Simulation summary

At the mBEEF level, WSi2 [Pnma] (-0.8% biaxial strain in the (001) plane) shows a theoretical band gap of 0.00 eV. Measurements on WSi2 (hexagonal, P6222) find a band gap of 0.4 eV (film, resistivity vs temperature).